When AuIn₅ (space group #12) is calculated with r²SCAN, the intensity reflection coefficient at 450 nm is 84 %, the intensity reflection coefficient at 550 nm is 85 %, the intensity reflection coefficient at 633 nm is 84 % and the intensity reflection coefficient at 650 nm is 84 %.
When Pd3Zn (space group P63/mmc) is calculated with r²SCAN, the intensity reflection coefficient at 450 nm is 55 %, the intensity reflection coefficient at 550 nm is 57 %, the intensity reflection coefficient at 633 nm is 60 % and the intensity reflection coefficient at 650 nm is 61 %.
We ran r²SCAN on Ca₅Au₂Cd (space group #140) and found that its intensity reflection coefficient at 450 nm is 73 %, its intensity reflection coefficient at 550 nm is 74 %, its intensity reflection coefficient at 633 nm is 72 % and its intensity reflection coefficient at 650 nm is 71 %.
When YAg₆Al₆ (space group #71) is calculated with r²SCAN, the intensity reflection coefficient at 450 nm is 62 %, the intensity reflection coefficient at 550 nm is 65 %, the intensity reflection coefficient at 633 nm is 65 % and the intensity reflection coefficient at 650 nm is 64 %.
When Ba₃Zn₂In₃ (space group #12) is calculated with r²SCAN, the intensity reflection coefficient at 450 nm is 45 %, the intensity reflection coefficient at 550 nm is 53 %, the intensity reflection coefficient at 633 nm is 58 % and the intensity reflection coefficient at 650 nm is 59 %.
We ran r²SCAN on Ta3Cr (space group P4/mmm) and found that its intensity reflection coefficient at 450 nm is 51 %, its intensity reflection coefficient at 550 nm is 51 %, its intensity reflection coefficient at 633 nm is 54 % and its intensity reflection coefficient at 650 nm is 55 %.
When Ti2RuIr (space group P4/mmm) is calculated with r²SCAN, the intensity reflection coefficient at 450 nm is 58 %, the intensity reflection coefficient at 550 nm is 54 %, the intensity reflection coefficient at 633 nm is 53 % and the intensity reflection coefficient at 650 nm is 53 %.
We ran r²SCAN on CaPdGa₂Al (space group #44) and found that its intensity reflection coefficient at 450 nm is 48 %, its intensity reflection coefficient at 550 nm is 66 %, its intensity reflection coefficient at 633 nm is 66 % and its intensity reflection coefficient at 650 nm is 65 %.
When SrAgSn (space group #62) is calculated with r²SCAN, the intensity reflection coefficient at 450 nm is 51 %, the intensity reflection coefficient at 550 nm is 52 %, the intensity reflection coefficient at 633 nm is 43 % and the intensity reflection coefficient at 650 nm is 41 %.
We ran r²SCAN on Cr₃Ru (space group #123) and found that its intensity reflection coefficient at 450 nm is 61 %, its intensity reflection coefficient at 550 nm is 59 %, its intensity reflection coefficient at 633 nm is 58 % and its intensity reflection coefficient at 650 nm is 58 %.
When HfZrPt₄Zn₂ (space group #123) is calculated with r²SCAN, the intensity reflection coefficient at 450 nm is 55 %, the intensity reflection coefficient at 550 nm is 55 %, the intensity reflection coefficient at 633 nm is 54 % and the intensity reflection coefficient at 650 nm is 54 %.
When V₅Zn (space group #12) is calculated with r²SCAN, the intensity reflection coefficient at 450 nm is 55 %, the intensity reflection coefficient at 550 nm is 55 %, the intensity reflection coefficient at 633 nm is 59 % and the intensity reflection coefficient at 650 nm is 60 %.
When Ba₂Au₄In₂Ga (space group #139) is calculated with r²SCAN, the intensity reflection coefficient at 450 nm is 50 %, the intensity reflection coefficient at 550 nm is 54 %, the intensity reflection coefficient at 633 nm is 63 % and the intensity reflection coefficient at 650 nm is 65 %.
We ran r²SCAN+U on YPu₃O₈ (space group #166) and found that its intensity reflection coefficient at 450 nm is 18 %, its intensity reflection coefficient at 550 nm is 21 %, its intensity reflection coefficient at 633 nm is 19 % and its intensity reflection coefficient at 650 nm is 18 %.
We ran r²SCAN on Pd₆Cu₂Al (space group #69) and found that its intensity reflection coefficient at 450 nm is 54 %, its intensity reflection coefficient at 550 nm is 60 %, its intensity reflection coefficient at 633 nm is 64 % and its intensity reflection coefficient at 650 nm is 65 %.
When HfZrCu2Ga2 (space group P-6m2) is calculated with r²SCAN, the intensity reflection coefficient at 450 nm is 43 %, the intensity reflection coefficient at 550 nm is 48 %, the intensity reflection coefficient at 633 nm is 52 % and the intensity reflection coefficient at 650 nm is 53 %.
When Sr2Pt3AuBi4 (space group P-4m2) is calculated with r²SCAN+rVV10, the intensity reflection coefficient at 450 nm is 43 %, the intensity reflection coefficient at 550 nm is 50 %, the intensity reflection coefficient at 633 nm is 56 % and the intensity reflection coefficient at 650 nm is 56 %.
We ran r²SCAN on ScHfRuRh (space group #99) and found that its intensity reflection coefficient at 450 nm is 38 %, its intensity reflection coefficient at 550 nm is 44 %, its intensity reflection coefficient at 633 nm is 52 % and its intensity reflection coefficient at 650 nm is 54 %.
When PtRhSe₄ (space group #12) is calculated with r²SCAN+rVV10, the intensity reflection coefficient at 450 nm is 53 %, the intensity reflection coefficient at 550 nm is 49 %, the intensity reflection coefficient at 633 nm is 48 % and the intensity reflection coefficient at 650 nm is 48 %.
When B2 YMg (space group Pm-3m) is calculated with r²SCAN, the intensity reflection coefficient at 450 nm is 60 %, the intensity reflection coefficient at 550 nm is 52 %, the intensity reflection coefficient at 633 nm is 54 % and the intensity reflection coefficient at 650 nm is 54 %.
When Ti₅PtZn₂ (space group #139) is calculated with r²SCAN, the intensity reflection coefficient at 450 nm is 48 %, the intensity reflection coefficient at 550 nm is 49 %, the intensity reflection coefficient at 633 nm is 55 % and the intensity reflection coefficient at 650 nm is 57 %.
We ran r²SCAN on BiIrS₂ (space group #166) and found that its intensity reflection coefficient at 450 nm is 40 %, its intensity reflection coefficient at 550 nm is 42 %, its intensity reflection coefficient at 633 nm is 40 % and its intensity reflection coefficient at 650 nm is 41 %.
When Ta5W4Pt (space group P4/mmm) is calculated with r²SCAN, the intensity reflection coefficient at 450 nm is 50 %, the intensity reflection coefficient at 550 nm is 55 %, the intensity reflection coefficient at 633 nm is 60 % and the intensity reflection coefficient at 650 nm is 60 %.
We ran r²SCAN on V₄Cr₃ (space group #166) and found that its intensity reflection coefficient at 450 nm is 56 %, its intensity reflection coefficient at 550 nm is 59 %, its intensity reflection coefficient at 633 nm is 61 % and its intensity reflection coefficient at 650 nm is 61 %.
We ran r²SCAN+rVV10 on Ca₄Ag₃Bi₈ (space group #115) and found that its intensity reflection coefficient at 450 nm is 38 %, its intensity reflection coefficient at 550 nm is 56 %, its intensity reflection coefficient at 633 nm is 73 % and its intensity reflection coefficient at 650 nm is 73 %.
We ran r²SCAN on YAl (space group Cmcm) and found that its intensity reflection coefficient at 450 nm is 50 %, its intensity reflection coefficient at 550 nm is 54 %, its intensity reflection coefficient at 633 nm is 57 % and its intensity reflection coefficient at 650 nm is 58 %.
When LaCu₃Al₂ (space group #65) is calculated with r²SCAN, the intensity reflection coefficient at 450 nm is 57 %, the intensity reflection coefficient at 550 nm is 55 %, the intensity reflection coefficient at 633 nm is 55 % and the intensity reflection coefficient at 650 nm is 56 %.
We ran r²SCAN on BaPd₃Te₂ (space group #12) and found that its intensity reflection coefficient at 450 nm is 34 %, its intensity reflection coefficient at 550 nm is 34 %, its intensity reflection coefficient at 633 nm is 27 % and its intensity reflection coefficient at 650 nm is 26 %.
We ran r²SCAN on Zr₄SiC₂S (space group #187) and found that its intensity reflection coefficient at 450 nm is 43 %, its intensity reflection coefficient at 550 nm is 46 %, its intensity reflection coefficient at 633 nm is 54 % and its intensity reflection coefficient at 650 nm is 55 %.
When CaPd4Zn8 (space group I4/mmm) is calculated with r²SCAN, the intensity reflection coefficient at 450 nm is 56 %, the intensity reflection coefficient at 550 nm is 66 %, the intensity reflection coefficient at 633 nm is 72 % and the intensity reflection coefficient at 650 nm is 74 %.
When Pt8Zn2As (space group P4/mmm) is calculated with r²SCAN, the intensity reflection coefficient at 450 nm is 65 %, the intensity reflection coefficient at 550 nm is 66 %, the intensity reflection coefficient at 633 nm is 68 % and the intensity reflection coefficient at 650 nm is 68 %.
When Sr3Sc2In9 (space group Immm) is calculated with r²SCAN, the intensity reflection coefficient at 450 nm is 56 %, the intensity reflection coefficient at 550 nm is 56 %, the intensity reflection coefficient at 633 nm is 56 % and the intensity reflection coefficient at 650 nm is 56 %.